{"compound": "RbMgRhCl6 (11-20)", "space_group": "P312", "system": "6.2 Å thin film", "method": "TM", "ionization potential (IP) [eV]": 6.86}
{"compound": "tin sesquioxide", "space_group": "C2/m", "system": "two-dimensional structure, 2 ML", "method": "rVV10", "ionization potential (IP) [eV]": 5.29}
{"compound": "Na5Cl4Br", "space_group": "C2/m", "system": "(010) surface, 6.0 Å film", "method": "PBEsol+D3(BJ)", "ionization potential (IP) [eV]": 5.93}
{"compound": "KInSbH (11-20)", "space_group": "R3m", "system": "6.8 Å thin film", "method": "GGA-PBEsol", "ionization potential (IP) [eV]": 3.85}
{"compound": "CsCdInP2 (100)", "space_group": "C2/m", "system": "20.5 Å thin film", "method": "r²SCAN", "ionization potential (IP) [eV]": 3.69}
{"compound": "MgBeZn2O4", "space_group": "I-42m", "system": "(100) surface, 8.8 Å film", "method": "BEEF-vdW", "ionization potential (IP) [eV]": 6.42}
{"compound": "CdZn3Se2Te2 (010)", "space_group": "Cm", "system": "8.4 Å thin film", "method": "GGA-PBEsol", "ionization potential (IP) [eV]": 5.55}
{"compound": "SrThBr6", "system": "two-dimensional structure", "method": "GGA-PBEsol", "ionization potential (IP) [eV]": 6.60}
{"compound": "LaPtSbO6 (11-20)", "space_group": "P312", "system": "10.5 Å thin film", "method": "r²SCAN", "ionization potential (IP) [eV]": 6.15}
{"compound": "CuV2F12", "space_group": "P-1", "system": "two-dimensional structure, 2 ML", "method": "rVV10", "ionization potential (IP) [eV]": 8.27}
{"compound": "RbLiBr2", "space_group": "Immm", "system": "(100) surface, 10.7 Å film", "method": "r²SCAN", "ionization potential (IP) [eV]": 6.15}
{"compound": "TiSnPt2Se8", "space_group": "Cm", "system": "two-dimensional structure, 1 monolayer", "method": "r²SCAN+D3(BJ)", "ionization potential (IP) [eV]": 5.58}
{"compound": "CaTlI3", "system": "Pb replacing Tl in a sheet, 1 out of 6", "method": "GGA-PBEsol", "ionization potential (IP) [eV]": 3.95}
{"compound": "YScAl2N4 (11-20)", "space_group": "R3m", "system": "6.2 Å thin film", "method": "r²SCAN+SOC", "ionization potential (IP) [eV]": 3.91}
{"compound": "ScTaS4", "space_group": "P2/m", "system": "sheet, 1 layer", "method": "r²SCAN-L", "ionization potential (IP) [eV]": 6.21}
{"compound": "CdHg2ZnS4", "space_group": "P3m1", "system": "(11-20) surface, 4.0 Å film", "method": "r²SCAN+rVV10", "ionization potential (IP) [eV]": 6.00}
{"compound": "silver antimony sulfide (010)", "space_group": "Pnma", "system": "9.6 Å thin film", "method": "HSEsol+SOC", "ionization potential (IP) [eV]": 6.09}
{"compound": "strontium orthosilicate (010)", "space_group": "Fddd", "system": "5.1 Å thin film", "method": "r²SCAN+D3(BJ)-ATM", "ionization potential (IP) [eV]": 5.26}
{"compound": "baddeleyite-type TiO2", "space_group": "P21/c", "system": "(010) surface, 9.7 Å film", "method": "WC", "ionization potential (IP) [eV]": 4.14, "lab value": "TiO2 (anatase, I41/amd): ionisation energy = 7.3 eV (valence band maximum relative to vacuum)"}
{"compound": "MgCdZnSe3 (010)", "space_group": "Imm2", "system": "4.2 Å thin film", "method": "PBEsol+D3", "ionization potential (IP) [eV]": 5.98}
{"compound": "In2Te (110)", "space_group": "C2/m", "system": "8.2 Å thin film", "method": "GGA-PBEsol", "ionization potential (IP) [eV]": 4.49}
{"compound": "pyrite-type GeN2 (001)", "system": "4.7 Å thin film", "method": "r²SCAN", "ionization potential (IP) [eV]": 5.30}
{"compound": "BaAg2HfSe4 (001)", "space_group": "I222", "system": "12.8 Å thin film", "method": "r²SCAN", "ionization potential (IP) [eV]": 5.22}
{"compound": "B2PSb (11-20)", "space_group": "R3m", "system": "8.6 Å thin film", "method": "LAK", "ionization potential (IP) [eV]": 5.11}
{"compound": "IrBiO4 (001)", "space_group": "P21/c", "system": "3.7 Å thin film", "method": "HSE", "ionization potential (IP) [eV]": 6.18}
{"compound": "Y2ScIn3Se6 (010)", "space_group": "C2/m", "system": "18.0 Å thin film", "method": "GGA-PBEsol", "ionization potential (IP) [eV]": 3.54}
{"compound": "calcium stannate", "system": "(110)-oriented film, around 12 Å in thickness, indices relative to the ordered structure's axes, outermost Ca exchanged for Ba", "method": "PBEsol+D3(BJ)", "remark": "doubtful: the cells may differ in a second way, such as a distortion that only some of them made, so their differences needn't come from the stated change", "ionization potential (IP) [eV]": 4.16}
{"compound": "ordered Mg0.4Cd0.6Te (11-20)", "space_group": "R3m", "system": "4.6 Å thin film", "method": "HSE", "ionization potential (IP) [eV]": 6.13}
{"compound": "CdHg2Zn2Te5 (010)", "space_group": "R3m", "system": "8.9 Å thin film", "method": "LDA", "ionization potential (IP) [eV]": 5.33}
{"compound": "BaCF (010)", "space_group": "C2/m", "system": "4.3 Å thin film", "method": "GGA-PBEsol", "ionization potential (IP) [eV]": 4.32}
{"compound": "ZrS2I2", "space_group": "P-1", "system": "two-dimensional structure, 3 ML", "method": "r²SCAN+D3(BJ)", "ionization potential (IP) [eV]": 6.15}
{"compound": "MoSSe", "space_group": "R3m", "system": "two-dimensional structure, 1 monolayer", "method": "r²SCAN+D3(BJ)", "remark": "doubtful", "ionization potential (IP) [eV]": 6.22}